compound	system	theory	remark	result
a-SiO$_2$ with an OH site density of 4.1 sites/nm²	reaction Mo(CO)6 → Mo(CO)5* + CO at a full inhibitor layer of CF3COOH (bound by CF3COOH + OH* → C2O2F3* + H2O; 3.4 per nm²), A = 1.45 nm² per cell	r2SCAN+rVV10	an unconfirmed saddle; one patch of a glass that a learned potential made; the slab has a lower form	TS bond length of the reacting Mo–O pair 3.06 angstrom; TS bond length of the reacting Mo–C pair 3.63 angstrom
a-Al$_2$O$_3$ with an OH site density of 7.2 sites/nm²	reaction MoCl5 → MoCl4* + Cl* at a full inhibitor layer of hexafluoroacetylacetone (enol) (bound by Hhfac + OH* → C5HO2F6* + H2O; 2.7 per nm²), less one molecule per cell,, A = 1.11 nm² per cell	r2SCAN+rVV10	one patch of a glass that a learned potential made; the slab has a lower form	TS bond length of the reacting Mo–O pair 2.07 angstrom; TS bond length of the reacting Cl–Al pair 2.73 angstrom; TS bond length of the reacting Mo–Cl pair 2.43 angstrom; TS bond length of the reacting O–Al pair 1.84 angstrom
a-Si$_3$N$_4$ with 4.3 NH$_2$/nm² and 4.3 NH/nm²	reaction [CHO2]* + MoCl5 → Cl* + [CHO2]MoCl4 at a full inhibitor layer of HCOOH (bound by HCOOH + NH2* → CHO2* + NH3; 4.3 per nm²), less one molecule per cell,, A = 1.16 nm² per cell	r2SCAN+rVV10	an unconfirmed saddle; one patch of a glass that a learned potential made; the slab has a lower form	TS bond length of the reacting Mo–O pair 3.39 angstrom; TS bond length of the reacting Cl–Si pair 2.34 angstrom; TS bond length of the reacting Mo–Cl pair 2.58 angstrom; TS bond length of the reacting O–Si pair 2.16 angstrom